Relaxed structures from a DFT study of an As dangling bond (backed by two Ga) near the interface of Al2O3 on As-terminated GaAs(001)

They can include metastable forms and reference structures, such as a clean host or a free molecule. Learned potentials proposed many of the starting structures, and made any amorphous part.

A reaction's end (Al56As56Ga48H4O78), relaxed in r2SCAN:
242
Lattice="11.3358 0 0 0 11.3358 0 -0.0883 -0.3394 31.3893" pbc="T T T"
As 9.63 3.505 0.051
As 3.625 3.557 0.282
As 1.117 6.567 0.266
As 7.533 7.334 0.324
As 0.866 0.425 0.378
H 0.052 5.51 0.51
As 10.316 10.05 0.569
As 4.845 10.181 0.745
As 6.553 0.617 0.923
Ga 8.573 5.315 1.402
Ga 11.157 2.553 1.628
Ga 2.695 5.312 1.692
Ga 5.369 2.707 1.759
Ga 0.029 8.101 1.813
Ga 5.888 8.212 1.883
Ga 2.742 11.053 1.89
Ga 8.564 10.976 2.082
As 7.057 4.013 3.004
As 9.828 6.72 3.127
As 4.219 6.782 3.053
As 1.304 3.895 3.158
As 4.107 1.204 3.288
As 9.921 1.203 3.296
As 1.424 9.524 3.257
As 7.129 9.58 3.457
Ga 5.633 5.372 4.494
Ga 8.393 2.619 4.573
Ga 11.257 5.34 4.561
Ga 2.851 8.116 4.619
Ga 11.32 11.016 4.633
Ga 2.696 2.589 4.683
Ga 8.534 8.089 4.719
Ga 5.588 11.082 4.663
As 7.026 1.175 6.025
As 4.204 4.004 5.998
As 9.829 3.978 6.027
As 1.372 6.736 6.003
As 7.003 6.734 6.043
As 4.188 9.613 6.035
As 1.348 1.108 6.079
As 9.915 9.602 6.059
Ga 11.239 2.537 7.441
Ga 5.597 2.582 7.43
Ga -0.004 8.181 7.44
Ga 5.615 8.209 7.437
Ga 8.452 11.053 7.42
Ga 2.785 5.375 7.454
Ga 8.427 5.359 7.47
Ga 2.78 11.03 7.471
As 4.2 1.147 8.849
As 1.341 3.951 8.848
As 9.865 6.8 8.842
As 7.027 9.641 8.839
As 9.839 1.131 8.873
As 7.006 3.962 8.885
As 4.186 6.818 8.867
As 1.367 9.603 8.878
Ga 8.443 8.219 10.246
Ga 2.764 2.546 10.267
Ga 8.424 2.553 10.295
Ga 5.609 5.416 10.277
Ga 11.258 5.374 10.262
Ga 2.777 8.214 10.312
Ga 11.257 11.016 10.26
Ga 5.629 11.082 10.262
As 1.336 1.103 11.649
As 7.042 1.131 11.726
As 4.182 4.004 11.661
As 9.798 4.023 11.703
As 1.335 6.771 11.695
As 7.044 6.824 11.7
As 9.816 9.623 11.691
As 4.204 9.678 11.677
Ga 11.209 2.523 12.994
Ga 5.635 2.633 13.06
Ga 2.757 5.368 13.124
Ga 11.197 8.156 13.072
Ga 5.648 8.291 13.068
Ga 2.777 11.076 13.102
Ga 8.405 5.435 13.215
Ga 8.449 11.04 13.17
As 4.196 1.265 14.435
As 1.31 3.844 14.414
As 1.294 9.577 14.411
As 9.867 1.173 14.513
As 4.242 6.873 14.452
As 6.968 3.998 14.616
As 6.994 9.645 14.615
As 9.852 6.84 14.672
Ga 2.746 8.224 15.825
Ga 0.103 11.149 15.841
Ga 5.606 -0.086 15.881
Ga 11.177 5.117 15.882
Ga 2.768 2.577 15.964
Ga 8.451 2.575 16.018
Ga 5.432 5.388 15.999
Ga 8.44 8.32 16.134
As 1.864 6.146 16.973
As 3.639 10.209 17.037
As 9.731 10.156 17.238
As 1.843 0.673 17.365
As 10.09 3.63 17.45
As 3.653 4.425 17.422
As 6.702 1.445 17.451
As 7.027 6.715 17.486
H 1.404 6.452 18.378
Al 8.636 5.18 18.602
Al 8.249 0.254 18.921
H 5.53 0.646 19.012
Al 4.099 10.137 19.372
Al 10.187 9.704 19.482
O 9.659 6.086 19.706
Al 6.389 7.419 19.706
O 4.94 0.352 19.781
O 10.991 8.198 20.003
O 5.006 8.697 19.962
O 8.561 10.207 20.013
O 8.15 4.255 20.127
O 8.507 1.546 20.219
O 2.532 10.256 20.159
O 2.659 2.001 20.272
O 2.27 7.44 20.259
O 5.476 3.188 20.389
Al 1.473 0.536 20.453
O 5.179 6.23 20.45
Al 1.236 8.996 20.471
O 0.101 10.582 20.473
Al 4.349 1.834 20.583
O 0.261 1.918 20.596
O 0.344 4.622 20.617
Al 7.284 2.852 20.674
Al 3.969 7.488 20.739
O 7.76 7.848 20.705
O 2.867 4.665 20.831
Al 1.558 5.88 20.823
Al 1.5 3.25 20.95
Al 9.85 4.71 20.916
Al 9.565 7.388 20.953
Al 4.647 4.662 21.121
Al 10.007 1.591 21.269
Al 7.896 9.383 21.747
O 9.692 3.206 22.035
O 9.62 8.915 22.091
O 9.714 6.008 22.175
O 1.099 9.006 22.233
O 1.796 0.576 22.295
O 4.414 1.62 22.329
O 7.25 10.881 22.287
Al 10.962 10.099 22.428
O 10.197 0.392 22.533
O 7.056 2.726 22.479
O 1.331 6.338 22.536
O 3.802 7.657 22.468
O 4.914 4.471 22.829
O 1.477 3.406 22.884
Al 3.421 0.333 23.047
O 4.118 10.168 22.972
Al 2.119 7.864 23.072
O 6.714 8.409 23.117
Al 5.006 8.774 23.256
Al 5.511 2.504 23.422
Al 8.566 2.987 23.379
Al 1.358 1.759 23.579
Al 1.323 5.016 23.715
Al 7.555 0.171 23.837
Al 9.54 5.874 23.904
O 11.26 10.315 24.217
O 8.667 1.528 24.289
O 8.477 4.447 24.325
O 6.029 0.912 24.405
O 2.759 1.1 24.51
O 8.802 7.353 24.46
Al 10.08 0.387 24.579
O -0.002 1.785 24.638
Al 4.647 5.004 24.555
O 2.793 5.57 24.569
O 11.108 5.313 24.655
O 2.105 8.455 24.722
O 8.736 10.396 24.668
Al 6.795 7.615 24.775
O 5.01 3.272 24.92
O 4.985 8.214 24.938
O 6.308 5.888 25.005
Al 9.154 8.84 25.367
Al 0.818 9.498 25.436
Al 7.508 4.828 25.81
Al 3.564 8.94 25.803
Al 5.614 0.326 26.018
O 4.247 10.56 25.974
Al 2.856 0.521 26.206
O 7.598 8.462 26.262
O 10.767 8.703 26.309
Al 0.013 1.973 26.41
Al 2.774 5.996 26.364
O 10.34 0.508 26.542
O 4.176 4.985 26.464
Al 10.843 5.099 26.496
O 1.887 10.365 26.456
O 8.992 5.566 26.578
Al 4.761 3.34 26.702
O 4.471 1.487 26.848
O 1.736 1.875 26.842
O 6.995 0.012 26.943
O 1.175 5.583 26.947
O 10.64 3.446 26.997
O 6.575 3.789 26.961
O 3.223 7.639 26.974
Al 7.723 8.386 27.988
Al 11.135 8.664 28.12
Al 10.353 0.305 28.305
O 3.78 3.132 28.435
Al 8.844 5.635 28.355
O 7.444 6.719 28.501
Al 1.752 2.357 28.589
O 10.569 5.523 28.612
O 9.42 8.589 28.625
Al 6.959 0.113 28.656
Al 6.836 3.549 28.734
O 1.072 7.602 28.672
O 0.2 10.317 28.702
Al 4.461 1.38 28.754
O 11.23 1.757 28.77
Al 2.987 7.689 28.763
O 8.508 4.005 28.872
Al 1.072 5.727 28.878
O 5.155 -0.255 29.005
O 6.257 1.91 28.998
O 8.815 0.002 29.13
O 2.681 0.878 29.091
Al 10.559 3.521 29.055
O 2.934 5.879 29.077
O 1.076 3.896 29.153
O 7.12 9.516 29.231
O 4.861 7.776 29.305
O 5.692 4.843 29.4
O 2.958 9.411 29.384
Al 3.932 4.477 29.63
Al 1.767 10.73 29.56
Al 6.128 6.556 29.747
Al 4.771 9.533 29.748
Al 8.812 9.709 29.962
H 6.839 0.445 30.857

A reaction's end (Al56As56Ga48H4O78), relaxed in HSE06:
242
Lattice="11.3358 0 0 0 11.3358 0 -0.0883 -0.3394 31.3893" pbc="T T T"
As 9.628 3.506 0.03
As 1.103 6.545 0.25
As 3.616 3.55 0.272
As 7.55 7.363 0.31
As 0.86 0.423 0.375
H 0.041 5.492 0.518
As 10.328 10.062 0.562
As 4.85 10.188 0.744
As 6.549 0.613 0.917
Ga 8.584 5.329 1.379
Ga 11.163 2.569 1.615
Ga 5.373 2.714 1.746
Ga 2.701 5.317 1.679
Ga 0.033 8.101 1.791
Ga 5.894 8.214 1.874
Ga 2.743 11.057 1.883
Ga 8.567 10.981 2.072
As 7.066 4.023 2.984
As 4.224 6.787 3.041
As 1.311 3.901 3.147
As 9.831 6.727 3.113
As 1.424 9.525 3.243
As 4.113 1.209 3.275
As 9.928 1.211 3.282
As 7.131 9.586 3.447
Ga 5.639 5.376 4.482
Ga 8.397 2.627 4.559
Ga 11.26 5.346 4.55
Ga 2.856 8.121 4.609
Ga -0.012 11.021 4.62
Ga 2.7 2.592 4.675
Ga 8.539 8.093 4.71
Ga 5.59 11.089 4.652
As 7.031 1.183 6.014
As 4.209 4.01 5.989
As 9.833 3.984 6.018
As 1.376 6.742 5.994
As 7.006 6.738 6.035
As 4.192 9.619 6.027
As 1.351 1.111 6.071
As 9.918 9.609 6.051
Ga 11.242 2.543 7.434
Ga 5.602 2.588 7.424
Ga 2.79 5.381 7.448
Ga 0.001 8.188 7.433
Ga 5.619 8.215 7.431
Ga 8.455 11.061 7.413
Ga 8.432 5.365 7.466
Ga 2.784 11.035 7.467
As 4.204 1.154 8.845
As 1.345 3.957 8.844
As 9.87 6.806 8.838
As 7.031 9.648 8.835
As 9.842 1.138 8.87
As 7.01 3.968 8.883
As 4.19 6.825 8.864
As 1.37 9.61 8.876
Ga 8.448 8.226 10.243
Ga 2.768 2.553 10.265
Ga 8.428 2.559 10.296
Ga 5.613 5.423 10.277
Ga 11.262 5.38 10.262
Ga 2.781 8.22 10.313
Ga 11.26 11.024 10.259
Ga 5.633 11.089 10.261
As 1.341 1.111 11.651
As 7.045 1.136 11.729
As 4.185 4.01 11.662
As 9.801 4.032 11.706
As 1.34 6.777 11.699
As 7.05 6.831 11.7
As 9.818 9.631 11.693
As 4.206 9.687 11.679
Ga 11.212 2.53 12.998
Ga 5.639 2.64 13.064
Ga 2.763 5.375 13.13
Ga 11.198 8.163 13.074
Ga 5.656 8.302 13.067
Ga 2.78 11.084 13.108
Ga 8.409 5.443 13.221
Ga 8.453 11.046 13.178
As 4.199 1.273 14.443
As 1.312 3.853 14.421
As 1.295 9.585 14.415
As 9.871 1.181 14.522
As 4.252 6.881 14.45
As 6.974 4.003 14.623
As 6.996 9.653 14.626
As 9.852 6.851 14.68
Ga 2.75 8.228 15.818
Ga 5.612 -0.073 15.892
Ga 11.175 5.127 15.888
Ga 0.105 11.155 15.85
Ga 2.769 2.585 15.97
Ga 8.455 2.58 16.031
Ga 5.44 5.396 16
Ga 8.441 8.329 16.148
As 1.878 6.151 16.961
As 3.628 10.226 17.03
As 9.722 10.175 17.252
As 1.853 0.673 17.371
As 3.65 4.444 17.417
As 6.701 1.464 17.466
As 10.101 3.632 17.46
As 7.034 6.712 17.497
H 1.445 6.488 18.364
Al 8.641 5.175 18.611
Al 8.245 0.257 18.924
H 5.511 0.621 19.031
Al 4.076 10.126 19.367
Al 10.173 9.704 19.497
O 9.654 6.082 19.722
Al 6.376 7.413 19.714
O 4.919 0.34 19.787
O 10.975 8.199 20.003
O 4.982 8.683 19.951
O 8.547 10.208 20.015
O 8.152 4.249 20.131
O 8.511 1.544 20.226
O 2.512 10.241 20.156
O 2.654 1.993 20.283
O 2.254 7.424 20.273
O 5.472 3.18 20.399
Al 1.467 0.527 20.465
O 5.167 6.225 20.462
Al 1.219 8.985 20.478
O 0.092 10.577 20.487
Al 4.343 1.83 20.59
O 0.259 1.909 20.607
O 0.342 4.613 20.629
Al 7.287 2.848 20.675
Al 3.955 7.481 20.742
O 7.745 7.849 20.714
O 2.864 4.652 20.845
Al 1.558 5.863 20.844
Al 9.845 4.708 20.926
Al 1.495 3.239 20.965
Al 9.553 7.385 20.962
Al 4.643 4.653 21.131
Al 10.005 1.588 21.277
Al 7.891 9.384 21.746
O 9.687 3.202 22.038
O 9.611 8.914 22.087
O 9.707 6.006 22.185
O 1.084 8.993 22.236
O 1.799 0.571 22.302
O 4.415 1.615 22.334
O 7.249 10.874 22.297
Al 10.954 10.094 22.428
O 10.198 0.389 22.54
O 7.056 2.722 22.478
O 1.328 6.327 22.55
O 3.794 7.658 22.469
O 4.912 4.455 22.837
O 1.468 3.397 22.895
O 4.105 10.163 22.979
Al 3.423 0.332 23.053
Al 2.112 7.856 23.07
O 6.698 8.409 23.133
Al 4.993 8.772 23.271
Al 5.511 2.508 23.421
Al 8.562 2.984 23.38
Al 1.355 1.749 23.583
Al 1.316 5.006 23.727
Al 7.559 0.171 23.838
Al 9.534 5.869 23.915
O 11.254 10.306 24.217
O 8.671 1.526 24.287
O 8.465 4.443 24.324
O 6.036 0.914 24.404
O 2.757 1.099 24.511
O 8.802 7.35 24.466
Al 10.081 0.381 24.58
O 0.002 1.771 24.647
Al 4.643 4.994 24.562
O 2.79 5.553 24.572
O 11.101 5.301 24.663
O 2.091 8.433 24.719
O 8.737 10.398 24.673
Al 6.778 7.62 24.785
O 5.022 3.269 24.925
O 6.3 5.89 25.008
O 4.968 8.221 24.95
Al 9.15 8.838 25.365
Al 0.812 9.482 25.426
Al 7.498 4.828 25.807
Al 3.536 8.959 25.809
Al 5.618 0.335 26.016
O 4.257 10.568 25.969
Al 2.866 0.511 26.2
O 7.599 8.462 26.263
O 10.764 8.704 26.309
Al 0.017 1.957 26.417
Al 2.773 5.997 26.36
O 1.922 10.325 26.427
O 10.345 0.5 26.547
O 4.171 4.98 26.458
Al 10.843 5.087 26.506
O 8.988 5.548 26.573
Al 4.764 3.34 26.704
O 4.471 1.488 26.846
O 1.738 1.845 26.848
O 6.994 0.021 26.941
O 1.177 5.579 26.943
O 10.651 3.433 27.003
O 6.57 3.796 26.964
O 3.217 7.639 26.971
Al 7.733 8.382 27.987
Al 11.138 8.663 28.118
Al 10.357 0.298 28.308
Al 8.84 5.619 28.346
O 3.792 3.131 28.429
O 7.452 6.717 28.496
Al 6.96 0.108 28.65
Al 1.754 2.343 28.588
O 10.569 5.51 28.589
O 9.427 8.589 28.624
Al 4.468 1.379 28.748
Al 6.827 3.551 28.734
O 1.07 7.597 28.67
O 0.21 10.314 28.695
O 11.239 1.748 28.77
Al 2.985 7.686 28.757
O 8.495 4.003 28.875
Al 1.075 5.722 28.868
O 5.159 -0.258 29.005
O 6.256 1.908 28.995
Al 10.574 3.515 29.046
O 8.818 -0.003 29.128
O 2.69 0.875 29.096
O 1.085 3.888 29.141
O 2.934 5.88 29.073
O 7.129 9.515 29.22
O 4.859 7.779 29.305
O 5.69 4.849 29.408
O 2.955 9.407 29.386
Al 3.931 4.476 29.623
Al 1.77 10.73 29.563
Al 6.131 6.563 29.742
Al 4.764 9.533 29.747
Al 8.812 9.706 29.958
H 6.832 0.448 30.852
